crystal	symmetry	method	remark	mean electron effective mass [electron masses]
Cd2Zn4SeTe5	P3m1	DFT-PBEsol	doubtful: the gap is so narrow that the bands may be inverted	0.07
Ba2TlNbO6	Fm-3m	SCAN+rVV10	-	0.33
BeZn3S4	P-43m	MGGAC	-	0.63
Rb2ZrClI2Br3	Fmm2	r2SCAN+rVV10+SOC	doubtful	1.25
CaCdBr2	R-3m	r2SCAN+rVV10+SOC	-	0.39
ScAs3Se4Te2	Cm	rVV10	doubtful: the gap is so narrow that the bands may be inverted	0.26
Li2CdSiSeSTe2	Cm	DFT (r2SCAN)	doubtful	0.28
CdSn2I6	C2/m	TASK	doubtful	0.55
Ba2SrGa2AsP3	Cm	hybrid DFT (HSE06)	-	0.31
K2InLiTeSe	I212121	DFT (r2SCAN)	-	0.33
BaWS4	I41/a	DFT-PBEsol	-	1.29
MgZn3Ge2O8	Cm	DFT (r2SCAN)	-	0.26